compound; symmetry; system; theory; remark; formation energy from the elements [eV/atom]
Ba4Mg4Al3Ga; I4mm; -; PET-OMAD-S (machine-learned potential); -; -0.18
SrAgIn2; R-3m; -; PET-MAD-S 1.6 (machine-learned potential); -; -0.38
Nb2Si3C5; P3m1; -; PBEsol; -; 0.06
ZrMn6AlIn4Sn; P-6m2; -; PET-OMat-S (machine-learned potential); -; -0.01
AgCd2AlO4; I-42m; -; MACE-MPA-0 (machine-learned potential); -; -1.58
beta-osmium tetraphosphide; -; -; r2SCAN+rVV10; doubtful: it includes the strain energy of another functional's geometry; -0.48
RuPd2Ni3GeSi2; Amm2; -; PBEsol; -; -0.53
MoIr2Co; I4/mmm; -; vdW-DF-cx; doubtful: it includes the strain energy of another functional's geometry; -0.20
W2Se3Te; Pm; sheet, 1 layer; HSE06+D3(BJ); doubtful: it includes the strain energy of another functional's geometry; -0.25
ThNiSi; I41md; -; r2SCAN+rVV10; -; -0.84
MgZr2N3; Pnma; -; HSE06; doubtful: it includes the strain energy of another functional's geometry; -1.62
ScAgSnS4; Imma; -; MACE-MPA-0+D3(BJ) (machine-learned potential); -; -1.01
vanadium(IV) selenide; P63/mmc; -; r2SCAN; doubtful: it includes the strain energy of another functional's geometry; -0.83
Cu2SiSeTe2; Cmc21; -; PBEsol+D3; -; -0.08
Sc4HfCu5; P4/mmm; -; r2SCAN+SOC; doubtful: it includes the strain energy of another functional's geometry; -0.25
Ba2Ag3GaAl4; P-4m2; -; SevenNet-0 (machine-learned potential); -; -0.29
Ti4NbCN4; I4/mmm; -; PET-OMAD-S (machine-learned potential); -; -1.66
Sn2SiSe2S2; Cm; -; r2SCAN; -; -0.49
SrPtCuGa2; P4/nmm; -; HSE06; doubtful: it includes the strain energy of another functional's geometry; -0.65
La2Pd5PtGa; Cm; -; MACE-MPA-0 (machine-learned potential); -; -0.86
Pd6Cu5Ge; Cmmm; -; r2SCAN+D3(BJ)-ATM; doubtful: it includes the strain energy of another functional's geometry; -0.24
Ba2Zn3HgAl2Ge2; C2; -; PET-OMat-S (machine-learned potential); -; -0.35
InRhCu10; Cm; -; optPBE-vdW; doubtful: it includes the strain energy of another functional's geometry; 0.03
Sc6Sn2N; Fm-3m; -; vdW-DF3-opt2; doubtful: it includes the strain energy of another functional's geometry; -0.91
Cd4HgS4Se; R3m; -; r2SCAN+D3(BJ); -; -0.71
Fe3Ir3Co8; Cmmm; -; r2SCAN; -; -0.04
Lu2Cu2Co2As3P; C2; -; r2SCAN; -; -0.57
bismuth orthoniobate; Cmc21; -; r2SCAN; -; -2.28
InGa4Sb5; Imm2; -; SevenNet-l3i5 (machine-learned potential); -; -0.13
MnAsS4; C2/m; -; r2SCAN+rVV10; -; -0.51
Sr2ScAgTe4; P2/m; -; PBEsol; -; -1.15
SrCaMg8Ge6; I4/mmm; -; PET-OMAD-S (machine-learned potential); -; -0.39